Simulation summary

CdBe2O3 (Pca2_1)
functional: r²SCAN
ΔH_f: -2.36 eV per atom

PtGe3 (P2_1/m), ISPIN = 1
functional: r²SCAN
volume: 18.7 Å3/atom

NH4CdCl3-type rubidium lead iodide
functional: r2SCAN+rVV10
crystal density: 5.08 g/cm³
E_hull (compound itself excluded from the hull): 20 meV per atom
cohesive energy (E_coh): 2.79 eV per atom

Al2Te2S (P61)
functional: r2SCAN+rVV10
ΔH_f: -0.72 eV per atom

TeS7 (P2_1), light: 450, lifetime: 1, gap: G0W0, bands: semilocal
functional: AMSET (on r2SCAN's bands)
electron mobility in the cell: 22.3 cm²/(V s)
hole drift mobility in the PV cell: 12.7 cm²/(V s)

LiV2Co2Pd7 (P4/mmm)
functional: PBEsol
remark: the magnetic order is undecided
net spin moment: 0.16 μB per atom

Mn2CoRh (Immm)
functional: r²SCAN
crystal density: 8.61 g/cm³
E_hull (compound itself excluded from the hull): 43 meV per atom
cohesive energy (E_coh): 4.42 eV per atom
density of states at the Fermi energy: 0.47 per eV per atom

Zr6Nb3C2N7 (R-3m)
functional: r²SCAN
bulk modulus B_0: 275 GPa

Y2MgO4 (P6_3/mmc)
functional: r²SCAN
crystal density: 4.84 g/cm³
E_hull (compound itself excluded from the hull): 103 meV per atom
cohesive energy (E_coh): 6.56 eV per atom

Ni14O13F2 (P-3m1)
functional: r2SCAN+U+rVV10
net spin moment: 0.00 μB per atom

TlCuFe2Se2S2 (P2)
functional: r²SCAN
ΔH_f: -0.47 eV per atom

Ba3RuP3 (C2/m)
functional: r²SCAN
crystal density: 4.64 g/cm³
E_hull (compound itself excluded from the hull): 327 meV per atom
cohesive energy (E_coh): 4.10 eV per atom
density of states at the Fermi energy: 0.66 per eV per atom

CsBH4 (cesium borohydride) (F-43m)
functional: diffusion Monte Carlo on cohesion (with LDA's fixed nodes)
DMC cohesive energy: 3.17 eV per atom

MnAlSi2 (Cmc21)
functional: r²SCAN
volume: 13.1 Å3/atom

Co2Sc2Se5 (I4/mmm)
functional: r2SCAN+rVV10
maximum on-site magnetic moment: 0.54 Bohr magnetons
saturation magnetic polarisation J_s: 0.00 T
absolute DOS spin polarization at E_F: 0.00 %
E(lowest non-FM order) − E(FM): -38 meV per magnetic atom

Ca2Fe3RuGe4 (P1)
functional: r²SCAN
volume: 17.4 Å3/atom

LaNi2O3(NO2) (P-1)
functional: r2SCAN+U
maximum on-site magnetic moment: 1.62 Bohr magnetons
saturation magnetic polarisation J_s: 0.00 T
E(lowest non-FM order) − E(FM): -41 meV per magnetic atom

MnFe2Pd (P6_3/mmc)
functional: r²SCAN
net spin moment: 0.00 μB per atom

LiBa2Ti5O13 (Cm)
functional: r2SCAN+U
bulk modulus B_0: 114 GPa

BaB2C4 (Cmcm)
functional: r²SCAN
net spin moment: 0.00 μB per atom

La2Pd3Cu2 (Cmcm)
functional: r²SCAN
shear modulus of elasticity: 19 GPa
Young's modulus of elasticity: 54 GPa

In2NbO3 (P1)
functional: r²SCAN
ΔH_f: -1.94 eV per atom

TcMn2C (Cmcm)
functional: r²SCAN
ΔH_f: 0.02 eV per atom

Zr6SnSi2 (Pnma)
functional: r²SCAN
volume: 21.0 Å3/atom